First-principles data

Q: What does r2SCAN+rVV10 give for a C atom (bonded to 2 Ru and 2 Al of the surface) of reacted CF (split into C (on Al and Ru) and F (on Al and Ru)) on clean RuAl(110) (adsorbed at an areal density of 1.00/nm²) (remark: other products may be lower)?
A: The interatomic distance of the C-Ru bond (adsorbate to substrate) is 1.85 Å, the interatomic distance of the C-Al bond (adsorbate to substrate) is 2.36 Å and the vertical distance above the highest heavy atom of the adsorbate-free surface is 1.1 Å.